compound  symmetry  system  functional  remark  result  experimental value
Ba<sub>2</sub>CdAs<sub>2</sub>  Cmc2<sub>1</sub>  (100)-oriented surface, 9.1 Å thick  DFT (PBEsol)  -  electron affinity 2.93 eV  -
CrTe  -  (10-10) film, about 10 Å thick, with Se for the outermost Te  LDA (VWN)  -  density of states within about 0.2 eV of the Fermi energy 0.693 states/eV per atom; degree of spin polarisation around E<sub>F</sub> 36.86 %; maximum local spin moment 3.429 Bohr magnetons  -
CsZrBr<sub>3</sub>  P6<sub>3</sub>/mmc  (10-10)-oriented surface, 6.9 Å thick  WC  -  density of states within about 0.2 eV of the Fermi energy 0.517 states/eV per atom  -
chalcopyrite silver aluminum sulfide  I-42d  (110)-oriented surface, 9.9 Å thick  HSE06 hybrid DFT  -  theoretical minimum vertical band gap 3.223 eV  bulk AgAlS2 (chalcopyrite, I-42d): band gap = 3.13 eV
C15 ZrZn<sub>2</sub>  -  indium replacing zinc, substituted fraction x = 1/16  DFT (PBEsol)  doubtful  density of states within about 0.4 eV of the Fermi energy 0.918 states/eV per atom  -
HfSiC<sub>2</sub>  P3m1  gallium replacing silicon (site 1 of 2), x_Ga = 25%  DFT (PBE)  doubtful  net spin magnetic moment per cell 0.318 Bohr magnetons; maximum local spin moment 0.084 Bohr magnetons  -
orthorhombic ZnGeN2  Pna21  (100) surface, 13.8 Å film  HSE06@PBE  -  electron affinity 4.18 eV  -
W<sub>4</sub>S<sub>5</sub>Se<sub>3</sub>  Pm  indium replacing tungsten (site 3 of 4), x_In = 12.5%  DFT (PBEsol)  doubtful: the moment doesn't fit the electron count, so bands are partly filled on this k-mesh  net spin magnetic moment per cell 0.781 Bohr magnetons; maximum local spin moment 0.119 Bohr magnetons  -
Ga<sub>3</sub>AlN<sub>3</sub>P  P3m1  neutral nitrogen vacancy defect (site 3 of 3), 32-atom supercell  DFT (PBEsol)  -  avg. 1NN radial relaxation around the defect (+ outward, − inward) -0.152 Å; largest displacement magnitude among host-lattice atoms 0.499 Å  -
nadorite (PbSbO<sub>2</sub>Cl)  -  (100)-oriented surface, 8.5 Å thick  DFT (PBEsol)  -  ionization potential 5.95 eV  -
WIrO<sub>4</sub>  Cmmm  (100)-oriented surface, 9.8 Å thick  DFT (PBEsol)  -  workfunction 5.46 eV  -
MnP-type platinum monogermanide  -  (100)-oriented surface, 5.7 Å thick  DFT-LDA  -  surface formation energy 1.64 J/m^2  -
gallium selenide  -  2D sheet  DFT (PBE)  -  electron affinity 3.81 eV  -
Mg2CdHg2S5  I-4m2  -  SevenNet-l3i5+D3(BJ) (machine-learned potential)  -  compression modulus 56 GPa  -
silica  Ima2  neutral silicon vacancy defect, 48-atom supercell  r2SCAN meta-GGA  -  net spin magnetic moment per cell 4 Bohr magnetons; maximum local spin moment 0.724 Bohr magnetons  -
AgCuCl<sub>2</sub>  P3m1  (11-20)-oriented surface, 5.9 Å thick  DFT (PBE)  -  surface formation energy -0.02 J/m^2  -
NaLiNb<sub>2</sub>O<sub>6</sub>  R3  -  DFT (PBE)  -  E<sub>mix</sub> (ref. LiNbO<sub>3</sub> and NaNbO<sub>3</sub>, both R3c) 15.40 meV atom⁻¹  -
nickel monosilicide  -  thin (001)-oriented layer, thickness ≈ 11 Å  DFT (PBEsol)  -  density of states within about 0.2 eV of the Fermi energy 0.386 states/eV per atom  -
Li<sub>5</sub>Zn  P-62m  -  DFT (PBE)  -  average volume per atom 17.4 Å³ per atom  -
WVS4  P-6m2, no. 187  point defect Sb_W, 1-in-4 replacement  vdW-DF-C09  -  density of states within about 0.4 eV of the Fermi energy 0.456 states/eV per atom; degree of spin polarisation around E<sub>F</sub> -13.70 %; net spin magnetic moment per cell 2.413 Bohr magnetons; maximum local spin moment 0.657 Bohr magnetons  -
InAlP<sub>2</sub>  Cm  (010)-oriented surface, 6.0 Å thick  PBE+D3(BJ)  -  electron affinity 4.36 eV  -
Hf7ZrCN7  P1  neutral N vacancy (site 6 of 7), 32-atom cell, from the pure elements  r2SCAN meta-GGA  doubtful: it includes the strain energy of another functional's geometry  ΔE<sub>f</sub> 3.46 eV  -
Sn<sub>2</sub>SiGeO<sub>8</sub>  Immm  -  SCAN  -  E<sub>form</sub> -2.08 eV atom⁻¹  -
Rb<sub>3</sub>KHg<sub>2</sub>O<sub>4</sub>  Amm2  -  DFT (PBEsol)  doubtful  harmonic mean of the directional hole effective masses 2.189 m_0  -